Calculated properties

Crystal & Symmetry & System & expt. & Functional & Remark & Result \\
\hline
cubic Ag-Fe-Ir compound AgFeIr₂ & Fm3̄m, cubic & - & - & PBEsol & - & ΔE_f 0.45 eV/atom \\
trigonal FeNiSe (iron nickel selenide) & P3̄m1, trigonal & - & - & LDA & - & optical reflectivity at a wavelength of 589 nm 49.84 %; 589 nm refractive index 2.786; extinction coefficient at 589 nm 2.808; 193 nm refractive index 1.807; extinction coefficient at 193 nm 1.658 \\
AuAgC4N4 & P2/c & - & - & PBEsol & doubtful & ΔE_f 0.59 eV/atom \\
orthorhombic Co-Ru-Ni compound CoRuNi₂ & Pmm2, orthorhombic & P4mm order & - & r²SCAN & doubtful: it includes the strain energy of another functional's geometry & total-energy difference E − E(ordered Pmm2) 8.073 meV atom⁻¹ \\
orthorhombic Ti-Ga compound TiGa₂ & Cmmm, orthorhombic & - & - & r²SCAN & - & electronic DOS in a window of about ±0.2 eV centered on the Fermi energy 0.379 states/eV per atom \\
Ga2SbBi & P-4m2 & - & - & PET-OMAD-S (machine-learned potential) & - & arithmetic mean of the Voigt and Reuss shear moduli 20.76 GPa; Hill-averaged Young's modulus 53.65 GPa; c11 74.79 GPa; c12 19.47 GPa; c13 34.21 GPa; c33 61.42 GPa \\
rhombohedral LaZrC₂ (lanthanum zirconium carbide) & R3̄m, rhombohedral & on the lattice of LaZrN2 & - & PBEsol & - & electronic DOS in a window of about ±0.2 eV centered on the Fermi energy 0.809 states/eV per atom; average electron speed at the Fermi level 3.419 10⁵ m/s \\
fluorite-type PtAl₂ & Fm3̄m, cubic & +2% uniaxial strain along [111] & unstrained PtAl2 (Fm-3m): band gap 0 eV (a metal, no gap) & HSE06 & - & calculated E_g 0.00 eV \\
tetragonal Ge1 Mn2 Ni4 Si1 & P4/mmm, tetragonal & - & - & MS0 & - & total magnetic moment per atom 1.22 μ_B/atom \\
rhombohedral Ag₂SnCl₆ (silver tin chloride) & R3̄, rhombohedral & -2% biaxial strain in the (0001) plane & - & rev-vdW-DF2 & - & E_strained − E_unstrained 4.108 meV atom⁻¹; direction-averaged in-plane stress σ_ip (positive for tension) -1.208 GPa \\
Mo2Sn3S6Se4 & P3m1 & on the lattice of V2Sn3S6Se4 & - & HSE06 & doubtful: the average over energy may be far from the value at the Fermi level itself, and can even change the other way & electronic DOS in a window of about ±0.4 eV centered on the Fermi energy 0.165 states/eV per atom \\
tetragonal Au-Zn compound Au₅Zn₃ & P4/mmm, tetragonal & - & - & optB88-vdW & - & electronic DOS in a window of about ±0.2 eV centered on the Fermi energy 0.241 states/eV per atom \\
tetragonal AuGaSe₂ (gold gallium selenide) & P4₂/m, tetragonal & - & - & PBEsol & - & cell volume per atom 29.1 Å^3/atom \\
rhombohedral Ge1 Pb4 S2 Se3 & R3̄m, rhombohedral & -1% biaxial strain in the (11-20) plane & - & r²SCAN & - & cell volume per atom 26.5 Å^3/atom \\
orthorhombic Al1 Co2 Fe4 Hf4 In3 Rh2 & Fmm2, orthorhombic & - & - & HSE06 & - & ΔE_f -0.20 eV/atom \\
orthorhombic Zr-Cu-Al compound ZrCuAl & Imma, orthorhombic & -3% uniaxial strain along [010] & - & PET-OMAD-S (machine-learned potential) & - & cell volume per atom 15.6 Å^3/atom \\
cubic Zr-Pd-Cu-In compound ZrPdCuIn & F4̄3m, cubic & - & - & PBEsol & - & electronic DOS in a window of about ±0.2 eV centered on the Fermi energy 0.392 states/eV per atom; average electron speed at the Fermi level 4.604 10⁵ m/s; arithmetic mean of the Voigt and Reuss shear moduli 44.04 GPa; Hill-averaged Young's modulus 120.0 GPa; c11 171.3 GPa; c12 132.4 GPa \\
KF5 & I41/amd & - & - & optB88-vdW & - & average electron effective mass 0.39 m₀ \\
InSiTe3 & - & sheet & - & TASK & - & average electron effective mass 0.38 m₀ \\
cubic CsBaP (cesium barium phosphide) & F4̄3m, cubic & - & - & HSE06 & - & volumetric mass density 3.999 g/cm³; avg. NN distance r_NN 3.437 angstrom; cell parameter a 7.938 angstrom; mean distance d_avg of the 4 nearest atoms from the Cs site 3.437 angstrom \\
monoclinic CoPtNi₆Si₈ (cobalt platinum nickel silicide) & Pm, monoclinic & -1% biaxial strain in the (001) plane & - & r²SCAN & - & electronic DOS in a window of about ±0.4 eV centered on the Fermi energy 0.262 states/eV per atom; E_strained − E_unstrained 2.395 meV atom⁻¹; direction-averaged in-plane stress σ_ip (positive for tension) -2.664 GPa \\
In3Ga2P2As3 & Imm2 & -3.6% biaxial strain in the (010) plane & - & r²SCAN & - & calculated E_g 0.61 eV \\
Sb4GaP3As2 & Cm & - & - & PBEsol & - & volumetric mass density 5.941 g/cm³; avg. NN distance r_NN 2.612 angstrom; cell parameter a 28.73 angstrom; lattice parameter b 3.893 angstrom; lattice parameter c 4.009 angstrom; cell angle beta (conventional cell) 94.64 deg \\
AuRhSe2 & P63/mmc & +2.25% shear strain between [0001] and [11-20] & - & r²SCAN & - & E_strained − E_unstrained 0.438 meV atom⁻¹; shearing stress 0.281 GPa \\